DFT results

Formula & System & Method & Remark & Initial-state chemical shift of the Ga 1s binding energy from its mean in the defect-free film [eV] & Change in the atom's initial-state Ga 1s binding energy on introducing the defect [eV] \\
\hline
amorphous Ga-Zn-O with Ga:Zn = 5:1 & Ga atom (bonded to 4 O; 3.96 Å from the defect) at an O vacancy (charge 0; the missing O was bonded to 3 Ga; nearest metals Ga at 1.4 Å, Ga at 1.6 Å, Ga at 2.0 Å, Ga at 2.8 Å and Zn at 3.1 Å) & DFT-r2SCAN & not checked against measurements; a learned potential made the glass; with the core hole its sign may differ & 0.25 & 0.03 \\
amorphous-phase Ga$_2$O$_3$ & Ga atom (neighbours O at 1.85, 1.85 and 1.89 Å; H at 1.57 Å; nearest metal Ga at 2.97 Å; 1.57 Å from the defect) at interstitial H (charge -1; as H on metal; nearest metals Ga at 1.6 Å, Ga at 1.8 Å, Ga at 2.8 Å, Ga at 2.8 Å and Ga at 3.0 Å) & DFT-r2SCAN & not checked against measurements; a learned potential made the glass; usually not the lowest form at this charge; includes a lasting rearrangement of the glass; without the cell's charged background, about 0.2 eV higher per unit of positive charge; with the core hole its sign may differ & 0.05 & 0.06 \\